Simulation summary

1. GeNb<sub>2</sub>Te<sub>4</sub> (space group P2<sub>1</sub>/c, no. 14): r2SCAN+rVV10 E<sub>f</sub> -0.55 eV/atom
2. Hg<sub>2</sub>SnSe<sub>4</sub> (space group Pmn2<sub>1</sub>, no. 31): HSE06 hybrid DFT E<sub>f</sub> -0.35 eV/atom
3. CaY<sub>2</sub>Ge<sub>2</sub>Te<sub>2</sub> (space group R-3m, no. 166): r2SCAN+rVV10 E<sub>f</sub> -1.29 eV/atom
4. LiBiI<sub>4</sub> (space group P2/c, no. 13): r2SCAN+rVV10 E<sub>f</sub> -0.81 eV/atom
5. CsInS<sub>2</sub> (space group I-42d, no. 122): r2SCAN meta-GGA E<sub>f</sub> -1.14 eV/atom
6. K<sub>2</sub>PbW<sub>2</sub>O<sub>8</sub> (space group R-3m, no. 166): r2SCAN+rVV10 E<sub>f</sub> -2.25 eV/atom
7. LiN (space group Immm, no. 71): r2SCAN+rVV10 E<sub>f</sub> -0.38 eV/atom
8. AcGaSi (space group P-6m2): r2SCAN+rVV10 E<sub>f</sub> -0.72 eV/atom
9. AcRuH<sub>3</sub> (space group Pm-3m, no. 221): DFT (PBEsol) E<sub>f</sub> -0.42 eV/atom
10. K<sub>2</sub>Pb<sub>2</sub>Ge<sub>2</sub>O<sub>7</sub> (space group P-3, no. 147): r2SCAN meta-GGA E<sub>f</sub> -1.76 eV/atom
11. HgCdSbBr (space group Pmma, no. 51): r2SCAN+D4 E<sub>f</sub> -0.39 eV/atom
12. RbBiTi2O6 (space group P4/mmm): r2SCAN+rVV10 E<sub>f</sub> -2.64 eV/atom